Computed values

PET-OMAD-S (machine-learned potential) gives yttrium scandium aluminum nitride (YSc2Al2N5) (space group R3m, no. 160) (R3m configuration, 10% heteroatomic pairs) an energy relative to the R3m order with 20% unlike pairs of 3.378 meV/atom.

SevenNet-l3i5 (machine-learned potential) gives YSc2GaN4 (space group R-3m) (R-3m order with 40% unlike pairs) an energy relative to the R3m order with 20% unlike pairs of 14.23 meV/atom.

PBEsol predicts that yttrium scandium aluminum nitride (Y2ScAlN4) (space group R3m, no. 160) (R3m configuration, 10% heteroatomic pairs) has an energy relative to the R3m order with 20% unlike pairs of 10.87 meV/atom.